With DFT (r2SCAN), we obtain for CuZn₃InS₅ (space group P1) an average Bader volume of Cu of 14.2 Å³, an average Bader volume of Zn of 13.2 Å³, an average Bader volume of In of 18.4 Å³ and an average Bader volume of S of 26.0 Å³.

Calculations on TiCuAu (space group I4mm) with DFT (r2SCAN) yield an avg. Bader charge (Ti) of 1.46 e, an avg. Bader charge (Cu) of -0.31 e and an avg. Bader charge (Au) of -1.14 e.

With DFT (r2SCAN), we obtain for V₅Pt₄Ga (space group P4/mmm) a fractional change in magnetic moment per fractional change in volume of 3.21 and a hydrostatic bulk modulus of 195 GPa.

Calculations on Li₄Ba₂SrP₄ (space group Immm) with DFT (r2SCAN) yield an avg. Bader charge (Li) of 0.86 e, an avg. Bader charge (Ba) of 1.21 e, an avg. Bader charge (Sr) of 1.44 e and an avg. Bader charge (P) of -1.83 e.